Simulation summary

GGA-PBEsol gives trigonal ordered Sc0.5Al0.5N [P3m1, #156] a calculated smallest direct gap of 3.264 eV. GGA-PBE predicts that the (11-20) wurtzite mercury selenide surface (4.4 Å thick) has a calculated smallest direct gap of 1.382 eV. As measured, bulk HgSe (F-43m) has a band gap of 0.0 eV (zero-gap material).